DFT results

Formula	Symmetry	Theory	Calculated E_gap [eV]
Ca3MgTiN4	P-1	HSE06	2.87
Rb₂TlAsF₆	Fm-3m, No. 225	r2SCAN+rVV10	2.76